DFT results

According to DD-PBE0 on HSE06 geometries, the H interstitial complexed with substitutional Mn on the Ga site in alpha-gallium nitride (charge 0, spin 5/2, about C3v symmetry, nucleus: Ga with 4 N at 1.93 to 1.95 Å, 3.85 Å from the atom with the most spin, mean of 3 alike) (remark: the isotropic part lacks core polarization) has an A_iso(⁶⁹Ga) of -0.81 MHz and a ⁶⁹Ga anisotropic hyperfine parameter b (A∥ = a + 2b) of 0.28 MHz.